Relaxed structures from a DFT study of SiH2CH3 adsorbed on Si-terminated CoSi2(111) precovered with 16.1 Si per nm²

They can include metastable forms and reference structures, such as a clean host or a free molecule. Learned potentials proposed many of the starting structures, and made any amorphous part.

A slab (CCo36H5Si91), relaxed in rev-vdW-DF2 with the first 54 atoms held:
133
Lattice="11.3475 0 0 -5.6737 9.8272 0 0 0 30" pbc="T T F"
Si 0 2.184 6
Si 3.783 2.184 6
Si 7.565 2.184 6
Si -1.891 5.46 6
Si 1.891 5.46 6
Si 5.674 5.46 6
Si -3.782 8.735 6
Si 0 8.735 6
Si 3.783 8.735 6
Co 1.891 1.092 6.772
Co 5.674 1.092 6.772
Co 9.456 1.092 6.772
Co 0 4.368 6.772
Co 3.783 4.368 6.772
Co 7.565 4.368 6.772
Co -1.891 7.643 6.772
Co 1.891 7.643 6.772
Co 5.674 7.643 6.772
Si 0 0 7.544
Si 3.783 0 7.544
Si 7.565 0 7.544
Si -1.891 3.276 7.544
Si 1.891 3.276 7.544
Si 5.674 3.276 7.544
Si -3.783 6.552 7.544
Si 0 6.552 7.544
Si 3.783 6.552 7.544
Si 1.891 1.092 9.088
Si 5.674 1.092 9.088
Si 9.456 1.092 9.088
Si 0 4.368 9.088
Si 3.783 4.368 9.088
Si 7.565 4.368 9.088
Si -1.891 7.643 9.088
Si 1.891 7.643 9.088
Si 5.674 7.643 9.088
Co 0 0 9.861
Co 3.783 0 9.861
Co 7.565 0 9.861
Co -1.891 3.276 9.861
Co 1.891 3.276 9.861
Co 5.674 3.276 9.861
Co -3.783 6.552 9.861
Co 0 6.552 9.861
Co 3.783 6.552 9.861
Si 0 2.184 10.633
Si 3.783 2.184 10.633
Si 7.565 2.184 10.633
Si -1.891 5.46 10.633
Si 1.891 5.46 10.633
Si 5.674 5.46 10.633
Si -3.782 8.735 10.633
Si 0 8.735 10.633
Si 3.783 8.735 10.633
Si -1.86 3.258 12.182
Si 1.923 3.256 12.183
Si 5.706 3.256 12.184
Si -3.749 6.533 12.184
Si 0.031 6.534 12.183
Si 3.816 6.532 12.188
Si -5.641 9.809 12.184
Si -1.86 9.808 12.186
Si 1.922 9.809 12.184
Co 0.028 2.168 12.946
Co 3.81 2.168 12.949
Co 7.593 2.168 12.947
Co -1.863 5.444 12.947
Co 1.919 5.444 12.942
Co 5.703 5.443 12.944
Co 3.81 8.719 12.943
Co -3.756 8.718 12.951
Co 0.028 8.719 12.951
Si 1.913 1.079 13.713
Si 5.696 1.079 13.712
Si 9.479 1.084 13.706
Si 0.019 4.353 13.706
Si 3.805 4.352 13.709
Si 7.592 4.353 13.706
Si -1.869 7.63 13.714
Si 1.91 7.633 13.713
Si 5.698 7.632 13.713
Si 0.023 2.171 15.248
Si 7.588 2.171 15.248
Si -1.868 5.447 15.248
Si 1.893 5.433 15.231
Si 5.719 5.434 15.232
Si 3.807 8.747 15.232
Si 3.805 2.169 15.251
Si -3.759 8.721 15.253
Si 0.023 8.722 15.253
Co 1.912 1.079 16.055
Co 5.696 1.08 16.055
Co 9.479 1.08 16.054
Co 0.022 4.356 16.054
Co 3.805 4.359 16.062
Co 7.588 4.355 16.055
Co -1.869 7.629 16.058
Co 1.919 7.627 16.068
Co 5.69 7.627 16.07
Si 3.802 6.538 16.573
Si -1.871 3.265 16.778
Si 1.908 3.263 16.781
Si 5.696 3.264 16.782
Si -3.761 6.538 16.785
Si 0.019 6.538 16.784
Si -5.655 9.819 16.781
Si -1.872 9.816 16.78
Si 1.912 9.82 16.78
Si 1.919 1.083 18.379
Si 5.69 1.083 18.378
Si 9.48 1.087 18.376
Si 3.805 4.348 18.383
Si 0.02 4.356 18.377
Si 7.591 4.356 18.378
Si -1.867 7.636 18.383
Si 1.907 7.638 18.392
Si 5.709 7.64 18.393
Si 0.028 0.006 19.413
Si 7.582 0.007 19.409
Si -1.868 3.267 19.421
Si 1.907 3.261 19.414
Si 5.702 3.26 19.416
Si -3.747 6.539 19.42
Si 0.013 6.538 19.421
Si 3.808 6.543 19.356
Si -1.869 9.819 19.424
Si 3.827 6.417 21.72
H 2.678 5.54 22.104
H 5.1 5.724 22.092
H 2.771 8.614 22.238
H 4.546 8.749 22.222
C 3.705 8.109 22.524
H 3.723 8.002 23.619

A slab (CCo36H5Si91), relaxed in rev-vdW-DF2 with the first 54 atoms held:
133
Lattice="11.3475 0 0 -5.6737 9.8272 0 0 0 30" pbc="T T F"
Si 0 2.184 6
Si 3.783 2.184 6
Si 7.565 2.184 6
Si -1.891 5.46 6
Si 1.891 5.46 6
Si 5.674 5.46 6
Si -3.782 8.735 6
Si 0 8.735 6
Si 3.783 8.735 6
Co 1.891 1.092 6.772
Co 5.674 1.092 6.772
Co 9.456 1.092 6.772
Co 0 4.368 6.772
Co 3.783 4.368 6.772
Co 7.565 4.368 6.772
Co -1.891 7.643 6.772
Co 1.891 7.643 6.772
Co 5.674 7.643 6.772
Si 0 0 7.544
Si 3.783 0 7.544
Si 7.565 0 7.544
Si -1.891 3.276 7.544
Si 1.891 3.276 7.544
Si 5.674 3.276 7.544
Si -3.783 6.552 7.544
Si 0 6.552 7.544
Si 3.783 6.552 7.544
Si 1.891 1.092 9.088
Si 5.674 1.092 9.088
Si 9.456 1.092 9.088
Si 0 4.368 9.088
Si 3.783 4.368 9.088
Si 7.565 4.368 9.088
Si -1.891 7.643 9.088
Si 1.891 7.643 9.088
Si 5.674 7.643 9.088
Co 0 0 9.861
Co 3.783 0 9.861
Co 7.565 0 9.861
Co -1.891 3.276 9.861
Co 1.891 3.276 9.861
Co 5.674 3.276 9.861
Co -3.783 6.552 9.861
Co 0 6.552 9.861
Co 3.783 6.552 9.861
Si 0 2.184 10.633
Si 3.783 2.184 10.633
Si 7.565 2.184 10.633
Si -1.891 5.46 10.633
Si 1.891 5.46 10.633
Si 5.674 5.46 10.633
Si -3.782 8.735 10.633
Si 0 8.735 10.633
Si 3.783 8.735 10.633
Si -1.857 3.258 12.184
Si 1.922 3.258 12.184
Si 5.707 3.256 12.188
Si -3.749 6.533 12.184
Si 0.032 6.533 12.186
Si 3.813 6.533 12.183
Si -5.642 9.809 12.182
Si -1.859 9.807 12.184
Si 1.923 9.806 12.184
Co 0.028 2.168 12.947
Co 3.811 2.169 12.942
Co 7.594 2.167 12.942
Co 5.701 5.442 12.942
Co -3.754 8.719 12.946
Co 3.81 8.718 12.947
Co -1.864 5.444 12.951
Co 1.92 5.443 12.952
Co 0.027 8.72 12.951
Si 1.91 1.077 13.705
Si 5.696 1.076 13.71
Si 9.483 1.076 13.705
Si 0.022 4.355 13.714
Si 3.801 4.357 13.714
Si 7.59 4.356 13.71
Si -1.869 7.631 13.716
Si 1.913 7.63 13.714
Si 5.696 7.635 13.705
Si 0.023 2.171 15.248
Si 3.785 2.157 15.231
Si 7.61 2.158 15.231
Si 5.698 5.471 15.231
Si -3.76 8.722 15.248
Si 3.805 8.721 15.248
Si -1.867 5.448 15.253
Si 1.914 5.446 15.254
Si 0.023 8.72 15.253
Co 1.913 1.079 16.052
Co 5.696 1.085 16.063
Co 9.479 1.078 16.052
Co 0.021 4.354 16.058
Co 3.811 4.351 16.07
Co 7.583 4.352 16.062
Co -1.872 7.632 16.061
Co 1.914 7.631 16.058
Co 5.695 7.631 16.053
Si 5.696 3.263 16.574
Si -1.871 3.262 16.783
Si 1.909 3.261 16.782
Si -3.765 6.542 16.783
Si 0.018 6.541 16.784
Si 3.803 6.543 16.782
Si -5.654 9.816 16.776
Si -1.874 9.816 16.783
Si 1.913 9.816 16.783
Si 1.907 1.077 18.374
Si 5.693 1.069 18.382
Si 9.479 1.078 18.375
Si 0.015 4.36 18.382
Si 3.793 4.361 18.395
Si 7.593 4.361 18.382
Si -1.872 7.632 18.387
Si 1.906 7.632 18.383
Si 5.694 7.636 18.374
Si -1.867 3.26 19.418
Si 1.894 3.258 19.413
Si 5.695 3.262 19.354
Si -3.766 6.546 19.419
Si 0.018 6.541 19.426
Si 3.799 6.556 19.415
Si -5.655 9.816 19.42
Si -1.879 9.814 19.42
Si 1.917 9.812 19.418
Si 5.829 3.195 21.718
H 5.952 1.75 22.087
H 7.102 3.893 22.08
H 4.243 5.045 22.248
H 3.417 3.468 22.282
C 4.346 3.992 22.548
H 4.467 3.952 23.641

A slab (CCo36H5Si91), relaxed in rev-vdW-DF2 with the first 54 atoms held:
133
Lattice="11.3475 0 0 -5.6737 9.8272 0 0 0 30" pbc="T T F"
Si 0 2.184 6
Si 3.783 2.184 6
Si 7.565 2.184 6
Si -1.891 5.46 6
Si 1.891 5.46 6
Si 5.674 5.46 6
Si -3.782 8.735 6
Si 0 8.735 6
Si 3.783 8.735 6
Co 1.891 1.092 6.772
Co 5.674 1.092 6.772
Co 9.456 1.092 6.772
Co 0 4.368 6.772
Co 3.783 4.368 6.772
Co 7.565 4.368 6.772
Co -1.891 7.643 6.772
Co 1.891 7.643 6.772
Co 5.674 7.643 6.772
Si 0 0 7.544
Si 3.783 0 7.544
Si 7.565 0 7.544
Si -1.891 3.276 7.544
Si 1.891 3.276 7.544
Si 5.674 3.276 7.544
Si -3.783 6.552 7.544
Si 0 6.552 7.544
Si 3.783 6.552 7.544
Si 1.891 1.092 9.088
Si 5.674 1.092 9.088
Si 9.456 1.092 9.088
Si 0 4.368 9.088
Si 3.783 4.368 9.088
Si 7.565 4.368 9.088
Si -1.891 7.643 9.088
Si 1.891 7.643 9.088
Si 5.674 7.643 9.088
Co 0 0 9.861
Co 3.783 0 9.861
Co 7.565 0 9.861
Co -1.891 3.276 9.861
Co 1.891 3.276 9.861
Co 5.674 3.276 9.861
Co -3.783 6.552 9.861
Co 0 6.552 9.861
Co 3.783 6.552 9.861
Si 0 2.184 10.633
Si 3.783 2.184 10.633
Si 7.565 2.184 10.633
Si -1.891 5.46 10.633
Si 1.891 5.46 10.633
Si 5.674 5.46 10.633
Si -3.782 8.735 10.633
Si 0 8.735 10.633
Si 3.783 8.735 10.633
Si -1.859 3.255 12.184
Si 1.923 3.256 12.184
Si 5.705 3.258 12.182
Si -3.752 6.535 12.183
Si 0.034 6.533 12.188
Si 3.816 6.534 12.184
Si -5.643 9.808 12.186
Si -1.861 9.809 12.184
Si 1.925 9.809 12.184
Co 3.81 2.167 12.947
Co 7.593 2.168 12.946
Co -1.863 5.444 12.941
Co 1.92 5.444 12.944
Co 5.702 5.444 12.947
Co 0.029 8.719 12.943
Co 0.028 2.168 12.951
Co -3.756 8.72 12.95
Co 3.808 8.719 12.953
Si 1.914 1.079 13.715
Si 5.696 1.083 13.705
Si 9.478 1.079 13.714
Si 0.022 4.352 13.71
Si 3.809 4.353 13.706
Si 7.584 4.353 13.704
Si -1.873 7.633 13.708
Si 1.916 7.632 13.716
Si 5.695 7.631 13.714
Si 3.806 2.171 15.248
Si 7.588 2.171 15.247
Si -1.889 5.433 15.229
Si 1.936 5.434 15.233
Si 5.697 5.447 15.248
Si 0.025 8.747 15.231
Si 0.024 2.168 15.253
Si -3.762 8.724 15.252
Si 3.804 8.722 15.255
Co 1.915 1.08 16.061
Co 5.695 1.08 16.052
Co 9.477 1.08 16.058
Co 0.023 4.36 16.062
Co 3.806 4.355 16.053
Co 7.587 4.355 16.052
Co -1.866 7.629 16.059
Co 1.905 7.626 16.075
Co 5.694 7.63 16.058
Si 0.014 6.539 16.574
Si -1.874 3.265 16.782
Si 1.914 3.265 16.784
Si 5.694 3.265 16.776
Si -3.764 6.539 16.78
Si 3.803 6.537 16.785
Si -5.654 9.817 16.784
Si -1.87 9.817 16.782
Si 1.909 9.82 16.783
Si 1.918 1.081 18.387
Si 5.699 1.087 18.374
Si 9.489 1.086 18.383
Si 0.027 4.348 18.381
Si 3.813 4.355 18.375
Si 7.588 4.355 18.374
Si -1.87 7.636 18.378
Si 1.932 7.642 18.399
Si 5.703 7.637 18.383
Si 7.596 0.009 19.413
Si -1.87 3.266 19.418
Si 1.925 3.264 19.419
Si 5.701 3.266 19.42
Si -3.76 6.537 19.414
Si 0.029 6.542 19.353
Si 3.826 6.536 19.42
Si -5.647 9.818 19.426
Si -1.862 9.823 19.42
Si -0.106 6.454 21.717
H -0.035 5.004 22.081
H -1.463 6.972 22.076
H 2.247 7.08 22.256
H 1.184 8.508 22.294
C 1.253 7.442 22.555
H 1.161 7.346 23.648

A slab (CCo36H5Si91), relaxed in rev-vdW-DF2 with the first 54 atoms held:
133
Lattice="11.3475 0 0 -5.6737 9.8272 0 0 0 30" pbc="T T F"
Si 0 2.184 6
Si 3.783 2.184 6
Si 7.565 2.184 6
Si -1.891 5.46 6
Si 1.891 5.46 6
Si 5.674 5.46 6
Si -3.782 8.735 6
Si 0 8.735 6
Si 3.783 8.735 6
Co 1.891 1.092 6.772
Co 5.674 1.092 6.772
Co 9.456 1.092 6.772
Co 0 4.368 6.772
Co 3.783 4.368 6.772
Co 7.565 4.368 6.772
Co -1.891 7.643 6.772
Co 1.891 7.643 6.772
Co 5.674 7.643 6.772
Si 0 0 7.544
Si 3.783 0 7.544
Si 7.565 0 7.544
Si -1.891 3.276 7.544
Si 1.891 3.276 7.544
Si 5.674 3.276 7.544
Si -3.783 6.552 7.544
Si 0 6.552 7.544
Si 3.783 6.552 7.544
Si 1.891 1.092 9.088
Si 5.674 1.092 9.088
Si 9.456 1.092 9.088
Si 0 4.368 9.088
Si 3.783 4.368 9.088
Si 7.565 4.368 9.088
Si -1.891 7.643 9.088
Si 1.891 7.643 9.088
Si 5.674 7.643 9.088
Co 0 0 9.861
Co 3.783 0 9.861
Co 7.565 0 9.861
Co -1.891 3.276 9.861
Co 1.891 3.276 9.861
Co 5.674 3.276 9.861
Co -3.783 6.552 9.861
Co 0 6.552 9.861
Co 3.783 6.552 9.861
Si 0 2.184 10.633
Si 3.783 2.184 10.633
Si 7.565 2.184 10.633
Si -1.891 5.46 10.633
Si 1.891 5.46 10.633
Si 5.674 5.46 10.633
Si -3.782 8.735 10.633
Si 0 8.735 10.633
Si 3.783 8.735 10.633
Si -1.859 3.256 12.184
Si 1.923 3.255 12.184
Si 5.705 3.257 12.182
Si -3.752 6.534 12.184
Si 0.033 6.532 12.188
Si 3.816 6.534 12.184
Si -5.641 9.808 12.186
Si -1.861 9.809 12.183
Si 1.925 9.809 12.184
Co 3.81 2.167 12.947
Co 7.594 2.167 12.946
Co -1.863 5.444 12.942
Co 1.92 5.443 12.942
Co 5.702 5.444 12.947
Co 0.027 8.718 12.942
Co 0.027 2.168 12.951
Co -3.754 8.719 12.952
Co 3.81 8.719 12.951
Si 1.913 1.079 13.714
Si 5.696 1.083 13.705
Si 9.478 1.079 13.716
Si 0.022 4.351 13.71
Si 3.809 4.352 13.705
Si 7.584 4.353 13.705
Si -1.872 7.633 13.714
Si 1.917 7.632 13.71
Si 5.696 7.63 13.714
Si 3.805 2.17 15.248
Si 7.588 2.171 15.248
Si -1.889 5.433 15.231
Si 1.937 5.433 15.231
Si 5.697 5.447 15.248
Si 0.024 8.746 15.231
Si 0.022 2.168 15.253
Si -3.759 8.722 15.254
Si 3.807 8.723 15.253
Co 1.914 1.08 16.058
Co 5.696 1.079 16.052
Co 9.476 1.08 16.061
Co 0.022 4.36 16.062
Co 3.806 4.354 16.052
Co 7.587 4.355 16.052
Co -1.862 7.627 16.071
Co 1.909 7.628 16.063
Co 5.696 7.63 16.058
Si 0.022 6.539 16.574
Si -1.874 3.265 16.783
Si 1.913 3.265 16.782
Si 5.694 3.264 16.776
Si -3.765 6.537 16.782
Si 3.803 6.538 16.782
Si -5.655 9.816 16.784
Si -1.87 9.819 16.782
Si 1.909 9.817 16.783
Si 1.906 1.082 18.383
Si 5.695 1.085 18.374
Si 9.476 1.08 18.387
Si 0.02 4.346 18.382
Si 3.806 4.354 18.375
Si 7.581 4.353 18.374
Si -1.88 7.637 18.395
Si 1.92 7.637 18.382
Si 5.691 7.636 18.382
Si 3.8 0.006 19.413
Si -1.878 3.264 19.419
Si 1.917 3.262 19.418
Si 5.693 3.264 19.42
Si 0.022 6.539 19.354
Si 3.809 6.536 19.417
Si 7.569 6.534 19.415
Si -5.655 9.817 19.426
Si 1.908 9.822 19.42
Si 0.152 6.457 21.718
H 0.182 5.006 22.081
H 1.467 7.071 22.084
H -2.241 6.901 22.26
H -1.295 8.409 22.277
C -1.278 7.345 22.551
H -1.175 7.268 23.644

A slab (CCo36H5Si91), relaxed in rev-vdW-DF2 with the first 54 atoms held:
133
Lattice="11.3475 0 0 -5.6737 9.8272 0 0 0 30" pbc="T T F"
Si 0 2.184 6
Si 3.783 2.184 6
Si 7.565 2.184 6
Si -1.891 5.46 6
Si 1.891 5.46 6
Si 5.674 5.46 6
Si -3.782 8.735 6
Si 0 8.735 6
Si 3.783 8.735 6
Co 1.891 1.092 6.772
Co 5.674 1.092 6.772
Co 9.456 1.092 6.772
Co 0 4.368 6.772
Co 3.783 4.368 6.772
Co 7.565 4.368 6.772
Co -1.891 7.643 6.772
Co 1.891 7.643 6.772
Co 5.674 7.643 6.772
Si 0 0 7.544
Si 3.783 0 7.544
Si 7.565 0 7.544
Si -1.891 3.276 7.544
Si 1.891 3.276 7.544
Si 5.674 3.276 7.544
Si -3.783 6.552 7.544
Si 0 6.552 7.544
Si 3.783 6.552 7.544
Si 1.891 1.092 9.088
Si 5.674 1.092 9.088
Si 9.456 1.092 9.088
Si 0 4.368 9.088
Si 3.783 4.368 9.088
Si 7.565 4.368 9.088
Si -1.891 7.643 9.088
Si 1.891 7.643 9.088
Si 5.674 7.643 9.088
Co 0 0 9.861
Co 3.783 0 9.861
Co 7.565 0 9.861
Co -1.891 3.276 9.861
Co 1.891 3.276 9.861
Co 5.674 3.276 9.861
Co -3.783 6.552 9.861
Co 0 6.552 9.861
Co 3.783 6.552 9.861
Si 0 2.184 10.633
Si 3.783 2.184 10.633
Si 7.565 2.184 10.633
Si -1.891 5.46 10.633
Si 1.891 5.46 10.633
Si 5.674 5.46 10.633
Si -3.782 8.735 10.633
Si 0 8.735 10.633
Si 3.783 8.735 10.633
Si -1.859 3.256 12.184
Si 1.923 3.257 12.182
Si 5.706 3.255 12.184
Si -3.749 6.532 12.188
Si 0.034 6.534 12.184
Si 3.813 6.534 12.183
Si -5.643 9.809 12.183
Si -1.858 9.809 12.184
Si 1.922 9.808 12.186
Co 0.027 2.167 12.947
Co 3.811 2.167 12.946
Co -1.862 5.444 12.944
Co 1.919 5.444 12.947
Co 5.702 5.443 12.941
Co -3.753 8.718 12.942
Co 7.593 2.168 12.951
Co 0.026 8.718 12.953
Co 3.809 8.72 12.95
Si 1.914 1.083 13.705
Si 5.696 1.079 13.714
Si 9.479 1.079 13.715
Si 0.027 4.352 13.706
Si 3.801 4.352 13.705
Si 7.587 4.351 13.71
Si -1.867 7.632 13.716
Si 1.913 7.63 13.714
Si 5.692 7.633 13.708
Si 0.023 2.17 15.248
Si 3.806 2.17 15.247
Si -1.846 5.434 15.233
Si 1.915 5.446 15.248
Si 5.676 5.432 15.229
Si -3.758 8.746 15.231
Si 7.588 2.168 15.253
Si 0.022 8.721 15.255
Si 3.803 8.724 15.252
Co 1.913 1.079 16.053
Co 5.694 1.079 16.058
Co 9.48 1.081 16.061
Co 0.023 4.354 16.053
Co 3.804 4.354 16.052
Co 7.587 4.36 16.063
Co -1.877 7.626 16.076
Co 1.912 7.63 16.058
Co 5.699 7.629 16.058
Si -3.768 6.539 16.573
Si -1.869 3.266 16.784
Si 1.912 3.264 16.776
Si 5.691 3.264 16.782
Si 0.021 6.537 16.784
Si 3.802 6.538 16.781
Si -5.652 9.817 16.782
Si -1.873 9.819 16.784
Si 1.911 9.816 16.784
Si 1.918 1.085 18.374
Si 5.705 1.082 18.383
Si 9.483 1.08 18.387
Si 7.592 4.346 18.382
Si 0.031 4.353 18.375
Si 3.806 4.354 18.374
Si -1.85 7.64 18.399
Si 1.924 7.636 18.383
Si 5.697 7.635 18.377
Si 3.813 0.007 19.417
Si -1.857 3.262 19.421
Si 1.919 3.265 19.42
Si 5.695 3.263 19.416
Si -3.752 6.539 19.352
Si 0.046 6.535 19.416
Si 3.807 6.535 19.416
Si -5.643 9.821 19.418
Si 1.919 9.817 19.426
Si 7.447 6.465 21.716
H 7.327 5.017 22.078
H 6.17 7.157 22.073
H -1.49 6.751 22.283
H -2.33 8.321 22.269
C -2.424 7.263 22.556
H -2.545 7.208 23.649
